Computed values

* trigonal CuS2Y (P3m1, No. 156): r2SCANh formation enthalpy -1.65 eV atom⁻¹
* rhombohedral CrO3Ti (R3c, No. 161): r2SCAN+U average volume per atom 10.2 A^3/atom
* triclinic Ag4Bi2Mg (P-1, No. 2): r2SCAN+rVV10 formation enthalpy -0.04 eV atom⁻¹
* orthorhombic FNbO3Sn (Pna21, No. 33): HSE06 computed bandgap energy 2.07 eV